First-principles data

crystal  case  method  remark  residual outward E_trans of escaped CuH (est., E_recoil = 4.856 eV) [eV]  residual outward E_trans of escaped CuH (est., E_recoil = 5.481 eV) [eV]  estimated outward kinetic energy of the ejected Cu atom after a recoil of 7.065 eV [eV]
initially bare Cu(111), then modified (added H: 1.5 per nm²)  recoil ejection of CuH from the surface, kick along the outward normal to the group CuH as a whole with ligands that it shared with its neighbours, which has 9 Cu-Cu and 2 H-Cu bonds to the surface and whose Cu lies 0.96 Å below the highest atom, 0.66 nm² cell at 0 K  r2SCAN molecular dynamics  not checked against measurements  0.11  0.74  1.92